r2SCAN predicts that Ni7AgAu4In4 in P-43m (remark: doubtful: the cell and its end members may not have kept one structure) has a ΔH_mix relative to Ni2AuIn (Fm-3m) and Ag2AuIn (Fm-3m) of 22.81 meV atom⁻¹.